{"formula": "Hf6Sb2As", "sg": "P-62m", "case": "(10-10) surface, 6.5 Å film", "xc": "DFT-HSE06", "electron work function [eV]": 3.81}
{"formula": "LaAgAsF", "case": "(100)-oriented slab, roughly 8 angstroms thick, using the ordered phase's crystallographic axes, outermost fluorine atoms replaced by bromine", "xc": "PBEsol+D3(BJ)", "electron work function [eV]": 4.26}
{"formula": "AuZn5", "sg": "P21/m", "case": "(010) surface, 16.0 Å film", "xc": "AM05", "electron work function [eV]": 3.72}
{"formula": "TiMo", "sg": "Pmmn", "case": "(100) surface, 6.6 Å film", "xc": "HISS", "electron work function [eV]": 4.71}
{"formula": "WCo₂Ni", "case": "(100)-oriented slab, ~9 Å thick ({110} of the parent tetragonal lattice), outermost Co replaced by Fe", "xc": "DFT (LDA)", "electron work function [eV]": 4.68}
{"formula": "Hf₂Sn", "sg": "I4/mmm, no. 139", "case": "(001) slab, 19.2-Å-thick slab", "xc": "rev-vdW-DF2", "electron work function [eV]": 4.09}
{"formula": "CaYPt2", "sg": "P4/mmm", "case": "(110) surface, 4.9 Å film", "xc": "vdW-DF-C09", "electron work function [eV]": 2.61}
{"formula": "TiRh₂Al₃", "sg": "P4/mmm, no. 123", "case": "(110) slab, 8.3-Å-thick slab", "xc": "DFT-r2SCAN", "electron work function [eV]": 4.52}
{"formula": "Pd₂In", "sg": "Pnma, no. 62", "case": "(001) slab, 8.2-Å-thick slab", "xc": "DFT-PBEsol", "electron work function [eV]": 4.47}
{"formula": "CsBiN", "sg": "C2/m, no. 12", "case": "(110) slab, 9.2-Å-thick slab", "xc": "vdW-DF3-opt2", "electron work function [eV]": 2.31}
{"formula": "AgCu₅Zn₄", "sg": "P4/mmm, no. 123", "case": "(110) slab, 8.3-Å-thick slab", "xc": "DFT-HSE06", "remark": "doubtful: the cells may differ in a second way, such as a distortion that only some of them made, so their differences needn't come from the stated change", "electron work function [eV]": 4.37}
{"formula": "MgHf2Ir3", "sg": "P4/mmm", "case": "(101) surface, 15.0 Å film", "xc": "DFT-HSE06", "electron work function [eV]": 3.47}